{"formula": "Li2MgZnH6", "sg": "R3", "xc": "r2SCAN", "remark": "doubtful: the cell and its end members may not have kept one structure", "energy of mixing from LiMgH3 and LiZnH3 in the R3c structure [meV/atom]": 19.50}